Q: What does PET-OMat-S (machine-learned potential) give for monoclinic ordered MnSi0.5Ge0.5 [P21]?
A: The heat of formation is -0.3 eV atom⁻¹.

Q: What does HSE06 give for hexagonal Ta4Ti3 [P6/mmm]?
A: The lowest zone-center optical phonon frequency (negative if imaginary) is -76.40 1/cm.